Simulation summary

Cs$_3$Pb$_2$F$_{11}$ in I4/mmm by r2SCAN with spin-orbit coupling => VBM spin splitting (r2SCAN) 0.000 meV, Rashba spin-orbit coupling strength at the top of the valence band in r2SCAN 0.00 eV Å, CB-edge spin splitting Δ$_c$ from r2SCAN 0.000 meV, r2SCAN Rashba coefficient α$_R$ at the CBM 0.00 eV Å, valley splitting energy at the top of the valence band with the r2SCAN meta-GGA 0.000 meV
CdAl2PoTe3 in Cm by r2SCAN with spin-orbit coupling => VBM spin splitting (r2SCAN) 44 meV, Rashba spin-orbit coupling strength at the top of the valence band in r2SCAN 0.78 eV Å, uniaxial share of the spin texture around the valence band maximum, calculated with r2SCAN 98 %, overall proportion of VBM spin polarization along one axis from r2SCAN 93 %, CB-edge spin splitting Δ$_c$ from r2SCAN 37 meV
BaCaSn in Pnma by r2SCAN with spin-orbit coupling => VBM spin splitting (r2SCAN) 0.000 meV, Rashba spin-orbit coupling strength at the top of the valence band in r2SCAN 0.00 eV Å, CB-edge spin splitting Δ$_c$ from r2SCAN 0.000 meV, r2SCAN Rashba coefficient α$_R$ at the CBM 0.00 eV Å, valley splitting energy at the top of the valence band with the r2SCAN meta-GGA 0.000 meV